crystal & symmetry & theory & remark & net magnetic moment μ [μB/atom] \\
\hline
Sc$_{2}$Co$_{3}$Si$_{3}$O$_{12}$ & Ia$\bar{3}$d & r2SCAN+U & the magnetic order is undecided & 0.00 \\
Mg$_{11}$As$_{4}$Se$_{5}$ & C2/m & r²SCAN & - & 0.00 \\
PtCs$_{2}$Ge$_{2}$ & P$\bar{1}$ & r2SCAN+rVV10 & - & 0.00 \\
In3TaO7 & P-1 & HSEsol & - & 0.00 \\
Sc$_{4}$Ni$_{2}$Sr$_{3}$Ba$_{2}$Si$_{2}$O$_{10}$ & I4/mmm & r²SCAN & - & 0.00 \\
copper(I) vanadate & I$\bar{4}$2m & PBE0 & - & 0.00 \\
silicon monotelluride & R3m & rev-vdW-DF2 & - & 0.00 \\
Cu$_{3}$Rb$_{2}$O$_{4}$ & I4/mmm & r2SCAN+U+rVV10 & the magnetic order is undecided & 0.06 \\
SnGeO3 & P-31m & r²SCAN & - & 0.00 \\
Li$_{3}$As$_{4}$O$_{12}$ & P$\bar{1}$ & r2SCAN+rVV10 & the magnetic order is undecided & 0.05 \\
ZnCuNi$_{6}$N$_{2}$ & Pm$\bar{3}$m & r²SCAN & the magnetic order is undecided & 0.09 \\
Bi2Fe4O9 & Pbam & r2SCAN+U & - & 0.00 \\